Ti6FeCo (space group I4/mmm); r2SCAN; magnetization 0.022 T; P(EF) 7 %
La₆AlSn (space group P4/mmm, tetragonal); r2SCAN; magnetization 0.035 T; P(EF) 1 %
Eu₂NI (space group R3̄m, rhombohedral); r2SCAN+rVV10; magnetization 1.68 T; P(EF) 100 %
MgCoZn2 (space group I4/mmm); r2SCAN; magnetization 0.23 T; P(EF) -16 %
WSb₃(PO₄)₆ (space group R3, rhombohedral); r2SCAN+U; magnetization 0.024 T
LiZn5F12 (space group Cmmm); r2SCAN; magnetization 0.058 T; P(EF) -96 %
Sc₃CoPt₂ (space group Cmmm, orthorhombic); r2SCAN; magnetization 0.12 T; P(EF) 34 %
RbNaNpCl6 (space group P-31c); r2SCAN+U; magnetization 0.11 T